DFT results

Pd2AuSn4 (R-3m) by DFT (r2SCAN) => wavelength (dip in reflectance) 650 nm, reflectance (dip in reflectance) 60 %
TaRh2Zn (Fm-3m) by DFT (r2SCAN) => wavelength (dip in reflectance) 520 nm, reflectance (dip in reflectance) 37 %
MoV₆Ge (Cmmm) by DFT (r2SCAN) => wavelength (dip in reflectance) 550 nm, reflectance (dip in reflectance) 53 %
CuZnS2 (P-4m2) by DFT (r2SCAN) => wavelength (dip in reflectance) 470 nm, reflectance (dip in reflectance) 5 %
MgLa₂Si₂ (P4/mbm) by DFT (r2SCAN) => wavelength (dip in reflectance) 400 nm, reflectance (dip in reflectance) 46 %
Mn4Co3Ru (Pmmm) by DFT (r2SCAN) => wavelength (dip in reflectance) 650 nm, reflectance (dip in reflectance) 45 %
Y₃BC₃ (Cmcm) by DFT (r2SCAN) => wavelength (dip in reflectance) 410 nm, reflectance (dip in reflectance) 28 %
Sc4Ir3In (P4/mmm) by DFT (r2SCAN) => wavelength (dip in reflectance) 500 nm, reflectance (dip in reflectance) 31 %
In₂Pd₂Sc (P-3m1) by DFT (r2SCAN) => wavelength (dip in reflectance) 410 nm, reflectance (dip in reflectance) 48 %
La3Rh4Si4 (Immm) by DFT (r2SCAN) => wavelength (dip in reflectance) 530 nm, reflectance (dip in reflectance) 40 %
Ag₂Pd₅Hf (I4/mmm) by DFT (r2SCAN) => wavelength (dip in reflectance) 690 nm, reflectance (dip in reflectance) 56 %
ordered La₃AsSe₀.₅S₁.₅ (C2/m) by r2SCAN+rVV10 => wavelength (dip in reflectance) 670 nm, reflectance (dip in reflectance) 7 %
In₂Pt₉Mg (P4/mmm) by DFT (r2SCAN) => wavelength (dip in reflectance) 740 nm, reflectance (dip in reflectance) 56 %
GaCo₃Hf₂ (P6₃/mmc) by DFT (r2SCAN) => wavelength (dip in reflectance) 600 nm, reflectance (dip in reflectance) 54 %
ordered Sr₀.₅Ca₀.₅Au₅ (Pmmm) by DFT (r2SCAN) => wavelength (dip in reflectance) 690 nm, reflectance (dip in reflectance) 61 %
Pd₄Ba₃Ge₄ (Immm) by DFT (r2SCAN) => wavelength (dip in reflectance) 440 nm, reflectance (dip in reflectance) 30 %
IrLaCa₂Ba (P4/mmm) by DFT (r2SCAN) => wavelength (dip in reflectance) 700 nm, reflectance (dip in reflectance) 47 %
TaHfCAs (P6₃mc) by DFT (r2SCAN) => wavelength (dip in reflectance) 440 nm, reflectance (dip in reflectance) 39 %
Sc₆SbSe₅ (C2/m) by DFT (r2SCAN) => wavelength (dip in reflectance) 580 nm, reflectance (dip in reflectance) 15 %
Bi₂CuSr (I4/mmm) by r2SCAN+rVV10 => wavelength (dip in reflectance) 520 nm, reflectance (dip in reflectance) 26 %
NiLaP (P6₃/mmc) by DFT (r2SCAN) => wavelength (dip in reflectance) 700 nm, reflectance (dip in reflectance) 35 %
Y₄SiI₅ (C2/m) by r2SCAN+rVV10 => wavelength (dip in reflectance) 410 nm, reflectance (dip in reflectance) 17 %
AlAg₃Mg₂ (Cmcm) by DFT (r2SCAN) => wavelength (dip in reflectance) 700 nm, reflectance (dip in reflectance) 56 %
La2AgAuZn4 (Amm2) by DFT (r2SCAN) => wavelength (dip in reflectance) 660 nm, reflectance (dip in reflectance) 58 %
HfTi2Zn3 (P-3m1) by DFT (r2SCAN) => wavelength (dip in reflectance) 450 nm, reflectance (dip in reflectance) 47 %
Ni₁₂As₅ (I4/m) by DFT (r2SCAN) => wavelength (dip in reflectance) 410 nm, reflectance (dip in reflectance) 39 %
Ag₃Mg₂Sc₂ (R-3m) by DFT (r2SCAN) => wavelength (dip in reflectance) 420 nm, reflectance (dip in reflectance) 44 %
RhNbCa (P4/nmm) by r2SCAN+rVV10 => wavelength (dip in reflectance) 700 nm, reflectance (dip in reflectance) 54 %
TaNi4Cu (F-43m) by DFT (r2SCAN) => wavelength (dip in reflectance) 480 nm, reflectance (dip in reflectance) 51 %
RuFeCaGe₂ (I-4m2) by DFT (r2SCAN) => wavelength (dip in reflectance) 460 nm, reflectance (dip in reflectance) 44 %
Y3Te2S (P-3m1) by r2SCAN+rVV10 => wavelength (dip in reflectance) 430 nm, reflectance (dip in reflectance) 17 %
BaZnAl2 (R3m) by DFT (r2SCAN) => wavelength (dip in reflectance) 460 nm, reflectance (dip in reflectance) 48 %